Simulation summary

mixed-valence perovskite CsAuCl3, free carriers (electrons) by HSE06 + spin-orbit coupling -> Seebeck coefficient (1e+18 cm⁻³ doping, 300 K) -530 μV K⁻¹, Seebeck coefficient (1e+19 cm⁻³ doping, 300 K) -332 μV K⁻¹, Seebeck coefficient (1e+20 cm⁻³ doping, 300 K) -138 μV K⁻¹, Seebeck coefficient (1e+21 cm⁻³ doping, 300 K) -19 μV K⁻¹
YCo(CN)6 (space group P63/mmc) by r2SCAN meta-GGA -> vibrational Helmholtz free energy at 50 K 110 meV/atom, vibrational Helmholtz free energy at 100 K 108 meV/atom, vibrational Helmholtz free energy at 200 K 98 meV/atom, vibrational Helmholtz free energy at 298 K 81 meV/atom, vibrational Helmholtz free energy at 600 K -2 meV/atom, vibrational Helmholtz free energy at 1000 K -162 meV/atom